Calculated properties

Crystal, Space group, System, Functional, Remark, Result
WMoC, I-4m2, -0.8% uniaxial strain along [110], SevenNet-l3i5 (machine-learned potential), -, strain energy 0.435 meV/atom; stress along the uniaxial loading direction (positive for tension) -1.424 GPa
ScInAl2N4, P3m1, -1.5% biaxial strain in the (11-20) plane, GW (G0W0@PBE), -, computed bandgap energy 2.7 eV
Sn2HfGeP4, Cm, -, DFT (r2SCAN), -, average volume per atom 26 Å3/atom
Cr3Ge, Pm-3m, (111) in-plane biaxial strain of -1.5%, DFT-PBE, "doubtful: the average over energy may be far from the value at the Fermi level itself, and can even change the other way", D(E) averaged from about 0.2 eV below to about 0.2 eV above EF 1.361 states/eV per atom
GeTi2O6, C2, -, MACE-MPA-0+D3(BJ) (machine-learned potential), -, average volume per atom 17 Å3/atom
ordered Sc0.5In0.5N, P4/mmm, -, PET-MAD-S 1.6 (machine-learned potential), without LO-TO splitting, maximum zone-center phonon frequency (no LO-TO splitting) 518 cm⁻¹
HfGe3Si2N8, Pm, -, DFT-PBEsol, -, crystal density 5.406 g/cm³; average nearest-neighbor distance 1.793 Å; unit cell dimension a 7.966 Å; lattice constant b 3.073 Å; unit-cell parameter c 7.993 Å; β angle of the conventional unit cell 117.6 °
Ni2CoFe3, P4/mmm, (001) in-plane biaxial strain of +1%, DFT-PBEsol, -, D(E) averaged from about 0.2 eV below to about 0.2 eV above EF 0.874 states/eV per atom; spin polarization near the Fermi level -61.85 %; largest atomic spin magnetic moment 2.729 μ_B